Calculated properties

BiRuFe2O6 [R3], +3% biaxial strain in the (0001) plane, other dimensions held by PBEsol (remark: doubtful) => shortest distance from Fe to its first shell of neighbours 1.962 Å
zeta phase FeZn13 by r2SCAN => shortest distance from Fe to its first shell of neighbours 2.513 Å, longest distance from Fe to its first shell of neighbours 2.555 Å
NiFe [C2/m] by PBE => shortest distance from Fe to its first shell of neighbours 2.496 Å, longest distance from Fe to its first shell of neighbours 2.561 Å
MnFe3 [C2/m] by PBE => shortest distance from Fe to its first shell of neighbours 2.424 Å, longest distance from Fe to its first shell of neighbours 2.520 Å